First-principles data

At the PBEsol level, SrPb₄Se₅ [#71] (remark: doubtful) shows an average electron effective mass of 0.28 m_0.